Within r2SCAN, a Zn atom (bonded to 3 O and 1 H; to 4 O without the defect; 1.90 Å from the defect) at an O vacancy holding one H (charge -1; as H on metal; the missing O was bonded to 2 Ga and 1 Zn; nearest metals Ga at 1.6 Å, Zn at 2.0 Å, Ga at 2.9 Å, Zn at 3.0 Å and Zn at 3.3 Å) in amorphous Ga-Zn-O with Ga:Zn = 1:5 (remark: not checked against measurements; a learned potential made the glass; metals trap two of the electrons, and in HSE06 such forms are almost never as stable as charge +1; without the cell's charged background, about 0.2 eV higher per unit of positive charge; with the core hole its sign may differ) is found to have an initial-state contribution to the Zn 1s binding energy shift from the average over Zn atoms in the defect-free film of 0.90 eV and a Zn 1s BE shift (initial state only, same atom, defective minus pristine) of 0.70 eV.